[HSE06 ΔSCF on r2SCAN geometries] am-InGaZnO4, O atom (neighbours Ga at 1.89 Å (which has 4 O), Ga at 2.05 Å (5 O), In at 2.32 Å (5 O), In at 2.35 Å (5 O); 2.8 Å from the defect) at an O vacancy (charge 0; the missing O was bonded to 3 In and 1 Zn; nearest metals Zn at 1.6 Å, In at 1.6 Å, In at 2.3 Å, In at 2.5 Å and Ga at 3.6 Å) (remark: not checked against measurements; a learned potential made the glass): O 1s core-level shift (CLS) from the mean O binding energy in the pristine film = 0.25 eV